Crystal  Space group  Functional  Remark  ΔE_mix vs. Cm Al2GeSiO7 and Cm Al2SnSiO7 [meV/atom]
ordered Al2Sn0.5Ge0.5SiO7  Cm  PBEsol  doubtful: it includes the strain energy of another functional's geometry  6.238